Simulation summary

Formula  Case  Functional  Remark  Result
(111) surface of iridium with 25% of its fcc hollows occupied by oxygen in a 2×2 superstructure  surface O atom (bonded to 3 Ir, and to Ga of the adsorbate; level with the adsorbate-free surface's top heavy atom) beside intact adsorbed GaEt3, 0.98 nm⁻² coverage  PBEsol ΔSCF on r2SCAN+rVV10 geometries  its lab check passed, but had no case like this; at best metastable, as a reacted form is lower  O 1s core-electron binding energy (CEBE) from EF on a scale anchored to one measured line 530.86 eV
SiO2 on strain-free, (001)-oriented Si0.5Ge0.5  mean line of the regular O atoms inside the amorphous SiO2 in a stack  r2SCAN ΔSCF on HSE06 geometries  one small model of the interface; the alloy is an ordered stand-in  E_VBM(Si0.5Ge0.5) − ECL(O 1s), calibrated to one measured line 533.07 eV
bare, unpassivated (110) RuAl  O atom (in O3Ru; bonded to Ru, and to 2 Al and Ru of the surface) of reacted RuO4 (split into O2Ru (on Al and Ru) and 2 × O (on Al and Ru)), 1.00 nm⁻² coverage  PBEsol ΔSCF on r2SCAN+rVV10 geometries  its lab check passed, but had no case like this; other products may be lower  O 1s core-electron binding energy (CEBE) from EF on a scale anchored to one measured line 530.15 eV
bare monoclinic HfO2(-111)  surface O atom (bonded to 2 Hf, and to In of the adsorbate; level with the adsorbate-free surface's top heavy atom) beside intact adsorbed InMe3, coverage 0.76 per nm²  r2SCAN ΔSCF on r2SCAN+rVV10 geometries  its lab check passed, but had no case like this  O 1s core-level binding energy (CLBE, from the surface's pre-adsorption vacuum level, aligned to one measured peak) 534.74 eV; O 1s relative binding energy (substrate line set to zero) -0.74 eV; initial-state component of the O 1s binding energy shift with respect to the substrate line -0.82 eV; final-state component of the O 1s CLS (referenced to the substrate line) 0.08 eV
surface of dried amorphous SiO2, with exposed Si atoms under strain and 1.4 free OH per square nanometre  O atom (bonded to C and Si, and to Si of the surface; O-C 1.43 Å, O-Si 1.85 Å, O-surface Si 1.87 Å) of intact adsorbed Si(nPr)(OMe)3, 0.69 nm⁻² coverage  HSE06 ΔSCF on r2SCAN+rVV10 geometries  its lab check passed, but had no case like this; one small patch, and a learned potential made the glass; the surface is metastable, as it has a lower form  O 1s core-level binding energy (CLBE, from the surface's pre-adsorption vacuum level, aligned to one measured peak) 539.00 eV; O 1s relative binding energy (substrate line set to zero) 0.84 eV
bare bixbyite In2O3(111)  surface O atom (bonded to H and 3 In; 0.1 Å above the adsorbate-free surface's top heavy atom) beside reacted acetylacetone (enol) (split into C5H7O2 (on In) and H (on O)), coverage 0.56 per nm²  HSE06 ΔSCF on r2SCAN+rVV10 geometries  other products may be lower  O 1s core-level binding energy (CLBE, from the surface's pre-adsorption vacuum level, aligned to one measured peak) 536.93 eV; O 1s relative binding energy (substrate line set to zero) 2.02 eV
(2×2)-O_hcp/Ru(0001) at θ_O = 0.25  O atom (bonded to C and Hf; one of 2 alike) of intact adsorbed Hf(OMe)4, 0.99 nm⁻² coverage  PBEsol ΔSCF on r2SCAN+rVV10 geometries  its lab check passed, but had no case like this  O 1s core-electron binding energy (CEBE) from EF on a scale anchored to one measured line 531.16 eV
bare, unpassivated (100) TiN  O atom (bonded to O, and to Ti of the surface; one of 2 alike) of intact adsorbed O3, 0.86 nm⁻² coverage  r2SCAN ΔSCF on r2SCAN+rVV10 geometries  its lab check passed, but had no case like this; at best metastable, as a reacted form is lower  O 1s core-electron binding energy (CEBE) from EF on a scale anchored to one measured line 530.94 eV
orthorhombic Hf0.5Zr0.5O2 between TiN(111) electrodes with 5.6 more O per nm²  O atom (bonded to 1 Al at 2.14 Å, 2 Ti at 2.19 to 2.42 Å and 2 Hf at 2.20 to 2.32 Å; bonded to the added Al; 1.4 Å outside the electrode's outer plane that the polarization points towards) at Al on Ti's site (in the electrode's outer plane that the polarization points towards) in a stack  PBEsol ΔSCF on r2SCAN geometries  atoms' shifts narrowly missed their lab check; one small model of the interface; the oxide has a head-to-head domain wall; the oxide's binding energies are probably too high  BE(O 1s) from the Fermi level after calibration against a single measured line 531.87 eV
Si0.5Ge0.5(100), with OH on each dimer's Si and H on its Ge, on alternate sides of the row  O atom (in CO2; bonded to C; accepting an H bond from O) of reacted CO2 (inserted into a surface Ge-Si bond), coverage 0.82 per nm²  HSE06 ΔSCF on r2SCAN+rVV10 geometries  one random arrangement of the alloy; other products may be lower; less sure, as electrons probably drifted into a level that the hole pulls down  O 1s core-level binding energy (CLBE, from the surface's pre-adsorption vacuum level, aligned to one measured peak) 535.91 eV
hydroxyl-covered (0001) face of alpha-Al2O3 bearing 15.3 bridged OH groups per square nanometre  surface O atom (bonded to 2 Al, and to Al of the adsorbate; accepting an H bond from O; 0.1 Å above the adsorbate-free surface's top heavy atom) beside the adsorbed product of the step O-SiMe3* + Al2Me6 → O-Al2Me5* + SiMe4 (earlier: SiMe3(NMe2) binds at O-H and loses NMe2 as HNMe2), 0.73 nm⁻² coverage  r2SCAN ΔSCF on r2SCAN+rVV10 geometries  its lab check passed, but had no case like this; the product may have lower forms  O 1s core-level binding energy (CLBE, from the surface's pre-adsorption vacuum level, aligned to one measured peak) 534.11 eV; O 1s relative binding energy (substrate line set to zero) -0.13 eV; initial-state component of the O 1s binding energy shift with respect to the substrate line -0.39 eV; final-state component of the O 1s CLS (referenced to the substrate line) 0.26 eV
bare anatase-phase TiO2 (101) substrate  O atom (bonded to Mo, and to Ti of the surface) of intact adsorbed MoO2Cl2, 0.86 nm⁻² coverage  r2SCAN ΔSCF on r2SCAN+rVV10 geometries  its lab check passed, but had no case like this; partly dissociated, with a bond stretched by over 18%  O 1s core-level binding energy (CLBE, from the surface's pre-adsorption vacuum level, aligned to one measured peak) 536.30 eV; O 1s relative binding energy (substrate line set to zero) 0.72 eV; initial-state component of the O 1s binding energy shift with respect to the substrate line 0.56 eV; final-state component of the O 1s CLS (referenced to the substrate line) 0.16 eV
Si(100)-2×1 surface saturated with H–Si–Si–NH2 dimers, all oriented the same way within a row  O atom (bonded to 2 Si of the surface) of reacted H2O2 (split into H2O (with no bond to the surface) and O (on Si)), 0.85 nm⁻² coverage  HSE06 ΔSCF on r2SCAN+rVV10 geometries  other products may be lower  O 1s core-level binding energy (CLBE, from the surface's pre-adsorption vacuum level, aligned to one measured peak) 535.47 eV
TaN(001)/a-HfO2/TaN(001) (+4.8 O/nm²)  mean line of the regular O atoms 3 to 5.5 Å from the metal in the amorphous HfO2 in a stack  LAK ΔSCF on r2SCAN geometries  one small model of the interface; the stack has a lower, rebuilt form; the oxide's binding energies are probably too high  BE(O 1s) from the Fermi level after calibration against a single measured line 531.08 eV
hydroxylated m-ZrO2(-111) termination (per nm²: 2.3 terminal OH, 2.3 μ-OH, 2.3 H2O)  surface O atom (bonded to 3 Zr; 2.3 Å below the surface's top heavy atom; one of 6 alike)  HSE06 ΔSCF on r2SCAN+rVV10 geometries  its lab check passed, but had no case like this  O 1s core-electron binding energy (CEBE) relative to vacuum after calibration to a single measured line 534.16 eV; O 1s relative binding energy (substrate line set to zero) -0.35 eV
bare C54-TiSi2(001)  O atom (bonded to H and O) of intact adsorbed H2O2, coverage 0.64 per nm²  PBEsol ΔSCF on r2SCAN+rVV10 geometries  its lab check passed, but had no case like this; the thin slab distorts; the surface is metastable, as it has a lower form; at best metastable, as a reacted form is lower  O 1s core-electron binding energy (CEBE) from EF on a scale anchored to one measured line 531.36 eV
bare W(110) slab  O atom (in C5O5W; bonded to C, and to W of the surface) of reacted W(CO)6 (split into C5O5W (on W) and CO (on W)), 0.88 nm⁻² coverage  r2SCAN ΔSCF on r2SCAN+rVV10 geometries  its lab check passed, but had no case like this; other products may be lower  O 1s core-electron binding energy (CEBE) from EF on a scale anchored to one measured line 530.84 eV
fluorinated MgO(111), with 13.1 bridging F per nm²  -  HSE06 ΔSCF on r2SCAN+rVV10 geometries  its lab check passed, but had no case like this  O 1s binding energy (interior line, about 3 Å deep, referenced to the vacuum level, calibrated to one measured line) 536.66 eV
amorphous Al2O3 between TiN(001) electrodes with 5.2 more O per nm²  O atom (bonded to 3 Al at 1.89 to 2.05 Å and 1 Ti at 2.21 Å; 2.3 Å from the defect's centre; 2.1 Å into the amorphous Al2O3 from the electrode's outer plane) at an O vacancy (3.9 Å into the amorphous Al2O3 from the electrode's outer plane) in a stack  LAK ΔSCF on r2SCAN geometries  atoms' shifts narrowly missed their lab check; one small model of the interface; the stack has a lower, rebuilt form; the oxide's binding energies are probably too high  BE(O 1s) from the Fermi level after calibration against a single measured line 530.66 eV
bare amorphous InGaZnO4  O atom (bonded to C; one of 5 alike) of intact adsorbed dicobalt hexacarbonyl tert-butylacetylene, coverage 0.86 per nm²  HSE06 ΔSCF on r2SCAN+rVV10 geometries  its lab check passed, but had no case like this; one small patch, and a learned potential made the glass; less sure, as electrons probably drifted into a level that the hole pulls down  O 1s core-level binding energy (CLBE, from the surface's pre-adsorption vacuum level, aligned to one measured peak) 539.44 eV; O 1s relative binding energy (substrate line set to zero) 3.39 eV
monoclinic-phase (001) HfO2 on top of a-SiO2  mean line of the regular O atoms inside the amorphous SiO2 in a stack  PBEsol ΔSCF on HSE06 geometries  one small model of the interface; includes this model's interface dipole  core-level O 1s binding energy (from the valence band maximum of monoclinic HfO2, calibrated to one measured line) 530.33 eV
hydroxyl-terminated wurtzite ZnO(0001) with bridging OH at a surface density of 5.6 nm⁻²  surface O atom (bonded to 2 Zn, and to In of the adsorbate; 0.2 Å above the adsorbate-free surface's top heavy atom) beside the adsorbed product of the step O-InMe2* + H2O → O-InMe(OH)* + CH4 (earlier: InMe3 binds at O-H and loses Me as CH4), 0.92 nm⁻² coverage  HSE06 ΔSCF on r2SCAN+rVV10 geometries  its lab check passed, but had no case like this; the slab has an unscreened polarization field; the slab's own field lowers the top's lines by roughly 0.2 eV against the substrate's; the product may have lower forms  O 1s core-level binding energy (CLBE, from the surface's pre-adsorption vacuum level, aligned to one measured peak) 532.30 eV; O 1s relative binding energy (substrate line set to zero) -0.81 eV
bare Al(111) slab  O atom (in Cl2MoO2; bonded to Mo, and to 3 Al of the surface; one of 2 alike) of reacted MoO2Cl2 (split into ClMo (on Al), 2 × O (on Al) and Cl (on Al)), 0.91 nm⁻² coverage  RPBE ΔSCF on r2SCAN+rVV10 geometries  its lab check passed, but had no case like this; other products may be lower  O 1s core-electron binding energy (CEBE) from EF on a scale anchored to one measured line 531.13 eV
W(001)/orthorhombic Hf0.5Zr0.5O2/W(001) stack  O atom (bonded to 1 Hf at 1.94 Å and 1 Zr at 2.11 Å with an angle of 152°; 4.1 Å into the orthorhombic Hf0.5Zr0.5O2 from the electrode's outer plane that the polarization points away from) in a stack  LAK ΔSCF on r2SCAN geometries  atoms' shifts narrowly missed their lab check; one small model of the interface; the oxide's binding energies are probably too high  BE(O 1s) from the Fermi level after calibration against a single measured line 529.80 eV